Simulation summary

| formula | symmetry | system | method | result |
|---|---|---|---|---|
| cubic Zr<sub>3</sub>Ta<sub>3</sub>N | No. 227 | - | r2SCAN, from the Fermi surface | mean plasma frequency 2.14 eV |
| monoclinic Cd<sub>2</sub>ZnSe<sub>2</sub>S | No. 8 | temperature: 300 | DFT-HSE06 | BTE-calculated κ<sub>latt</sub> in the direction of easiest heat flow at 300 K (DFT-HSE06) 8.30 W m-1 K-1; HSE06-BTE average κ<sub>lat</sub> at 300 K with no isotope scattering 8.01 W m-1 K-1; relative contribution of four-phonon processes to the scattering of heat-carrying modes at 300 K, from the Boltzmann transport equation with HSE06 16.7 %; cutoff MFP giving half of the total lattice thermal conductivity at 300 K by the BTE with the HSE06 hybrid functional 193.5 nm; aa component of the lattice thermal conductivity tensor at 300 K (phonon Boltzmann equation, DFT-HSE06) 8.28 W m-1 K-1; HSE06-BTE κ<sub>l</sub> ∥ b at 300 K 8.13 W m-1 K-1 |
| cubic MgTe | No. 216 | - | at 0 K, r2SCAN | max. clamped EO coefficient r<sub>ij</sub> 1.60 pm/V; clamped n³r along the optimal direction 17.7 pm/V; highest ratio of constant-strain n³r to relative permittivity along the field 2.43 pm/V |
| MgZn2S3 | Cmc21 | - | r2SCAN+rVV10 | r2SCAN-BTE κ<sub>l</sub> ∥ a at 300 K 14.56 W m-1 K-1; κ<sub>lat</sub>,b (300 K, BTE, r2SCAN) 15.52 W m-1 K-1; c-axis lattice thermal conductivity at 300 K from the Boltzmann transport equation with r2SCAN 17.01 W m-1 K-1; r2SCAN BTE mean free path Λ<sub>50</sub> at 50% thermal conductivity accumulation at 300 K 261.8 nm; lattice contribution to the thermal conductivity at 300 K (directional average, single isotope per element, r2SCAN + BTE) 16.20 W m-1 K-1; four-phonon contribution to the total scattering rate of heat-carrying phonons at 300 K (BTE, r2SCAN) 11.2 % |
| orthorhombic Ca<sub>2</sub>GaSn | No. 38 | - | the bands' velocities (r2SCAN, with PBEsol's spin-orbit correction) | ħω_p (r²SCAN) 2.56 eV |
| Fe2Mo3O12 | Pbcn | - | r2SCAN+U | lowest optical phonon frequency ω<sub>opt</sub>(Γ) 17 cm^-1 |
| α-BaAl<sub>2</sub>Ge<sub>2</sub> | - | - | r2SCAN+rVV10 | shear modulus 40 GPa; Young's modulus (Y) 97 GPa |
| monoclinic HgCd<sub>2</sub>S<sub>3</sub> | No. 9 | - | r2SCAN+rVV10 | net magnetic moment μ 0.00 μ_B/atom |
| Y3ScO6 | R-3 | - | DFT-r2SCAN | mass density 4.80 g cm⁻³; decomposition energy ΔE<sub>d</sub> (compound minus competing phases) -5 meV per atom; cohesive energy E<sub>c</sub> 7.22 eV atom⁻¹ |
| rhombohedral Sc<sub>8</sub>N<sub>5</sub> | No. 166 | - | DFT-r2SCAN | 300 K resistivity of 8-nm-wide square nanowires from r2SCAN, corrected for spin-orbit interaction where applicable 36.6 μΩ·cm; Drude momentum relaxation time of electrons at 300 K in r2SCAN, with any spin-orbit coupling correction included 15.0 fs; ρ<sub>ph</sub>(77 K) from Ziman's formula (r2SCAN, with any SOC correction) 1.99 μΩ·cm; Drude plasma energy at the r2SCAN level, with any correction for the spin-orbit interaction 3.06 eV; phonon-limited TCR at 300 K 0.451 % per K; maximum-to-minimum directional resistivity ratio from r2SCAN with any spin-orbit coupling correction 9.85 |
| orthorhombic Pb<sub>3</sub>CrO<sub>6</sub> | No. 36 | - | DFT-PBEsol | algebraically smallest principal piezoelectric strain constant under a polar-axis field -1.8 pC/N; highest piezoelectric coupling k² for thickness-shear vibration 9.4 %; max. clamped-film piezoelectric constant e31,f 0.72 C/m2; maximum energy harvesting figure of merit e<sub>31</sub>,f²/ε 3.1 GPa |
| orthorhombic K<sub>2</sub>Zn<sub>3</sub>SiAs<sub>4</sub> | No. 21 | - | G0W0 with spin-orbit coupling | calculated bandgap energy 1.17 eV |
| cubic ScHfRuRh | No. 216 | - | DFT-r2SCAN | formation energy -0.93 eV atom⁻¹ |
| trigonal TlPt<sub>2</sub>Se<sub>3</sub> | No. 164 | - | r2SCAN+rVV10 | net magnetic moment μ 0.00 μ_B/atom |
| tetragonal ScHfRh<sub>2</sub> (112) | No. 139 | - | DFT-r2SCAN | WF 4.07 eV |
| Nb4CrSi3 | I4/mcm | (101) surface, no spin | DFT-PBEsol | WF 4.15 eV |